First-principles data

- ordered In0.875Al0.125P (F-43m): r2SCAN's bands fitted to HSE06's (with spin-orbit coupling) band gap used in the calculation (HSE06 with spin-orbit coupling) 1.71 eV